Calculated properties

| crystal | system | functional | remark | thermodynamic charge-state transition energy (0/-1) from the valence band top of GaN [eV] | thermodynamic charge-state transition energy (-1/-2) from the valence band top of GaN [eV] | thermodynamic charge-state transition energy (-2/-3) from the valence band top of GaN [eV] |
|---|---|---|---|---|---|---|
| vacancy on the Ga site near the interface of SiO₂ and GaN (1-100) | depth 4.3 Å in GaN from interface 2, 4 N nearest neighbours | HISS | one site in one model; the same calculation in HSE06 missed its lab check | 1.79 | 2.34 | 2.89 |